First-principles data

Compound & Symmetry & Theory & Result \\
\hline
Hf6ZnIn & P4/mmm & r²SCAN & average QTAIM atomic volume of Hf 19.7 Å³; average QTAIM atomic volume of Zn 20.9 Å³; average QTAIM atomic volume of In 25.9 Å³ \\
orthorhombic Al6Au2Zn & Immm, orthorhombic & r²SCAN & dNN(Zn–Al) 2.57 Å; dNN(Au–Al) 2.59 Å \\
FeAs2O6 & C2/m & r2SCAN+U & effective electron mass at 2° to the a* axis 0.33 m0; conduction-band effective mass along b 0.34 m0; me* at 2° from c 0.46 m0 \\
orthorhombic CuKLa2S4 & Cmcm, orthorhombic & r2SCAN+rVV10 & average K Bader charge 0.84 e; average La Bader charge 1.88 e; average Cu Bader charge 0.44 e; average S Bader charge -1.26 e \\